crystal  space group  functional  result
cubic CrRh3  No. 221  GGA-PBEsol  formation energy -0.12 eV per atom
hcp iridium  No. 194  revTPSS  density of states within about 0.4 eV of the Fermi level 1.230 states/eV per atom